1. BaAl4O7 [C2/c], +3.6% uniaxial strain along [001], other dimensions held: HSE06 computed smallest direct gap 5.466 eV, uniaxial stress, positive in tension 6.906 GPa
2. tetragonal EuMnAlIn2 [P4/mmm, #123]: rMS-RPBEl (remark: doubtful) volume 24.2 Å³ per atom